First-principles data

Mg5Y [Cmmm, #65], under +2.4% shear between [001] and [100]
functional: MEAM (force field)
energy relative to the unstrained cell: 1.079 meV/atom
shear stress: 0.597 GPa

ScZr2 [I4/mmm, #139]
functional: DFT-r2SCAN
remark: doubtful
resistivity at 300 K: 127 μΩ cm

ZnGeP2 [P-4m2], +3% biaxial strain in the (001) plane
functional: DFT (LDA)
energy relative to the unstrained cell: 13.92 meV/atom
mean in-plane stress, positive in tension: 3.650 GPa

Mo2Ag2Cu [I4mm, #107], at 8 gigapascals
functional: PET-OMat-S (machine-learned potential)
lowest optical phonon at the zone centre (negative if imaginary): 82.86 cm⁻¹

Nb5Fe [P4/mmm, #123]
functional: DFT-PBEsol
volume: 16 Å³ per atom

RbCrS2 [R3m, #160], (10-10) plane strained biaxially by +2%
functional: DFT-r2SCAN
remark: without LO-TO splitting
top optical phonon: 327 cm⁻¹

VNb3 [P4/mmm, #123]
functional: DFT-r2SCAN
resistivity times mean free path, ρλ (in the basal plane): 4.195 10⁻¹⁶ Ω m²
resistivity times mean free path, ρλ (along c): 3.974 10⁻¹⁶ Ω m²

CIN [R3m, #160], at 2 gigapascals
functional: r2SCAN+D3(BJ)
volume: 22 Å³ per atom

ReAg8 [I4/mmm, #139]
functional: DFT (LDA)
calculated band gap: 0.0 eV

Ta2W3CN4 [P3m1]
functional: AM05
density of states within about 0.2 eV of the Fermi level: 0.362 states/eV per atom

Al2B [P-3m1, #164]
functional: DFT-r2SCAN
remark: without LO-TO splitting
top optical phonon: 1068 cm⁻¹

VNb5 [Cmmm, #65], at 7.5 gigapascals
functional: HISS
remark: doubtful: it relaxed to a cell whose proportions differ from the given one's by over 8%
density of states within about 0.2 eV of the Fermi level: 1.013 states/eV per atom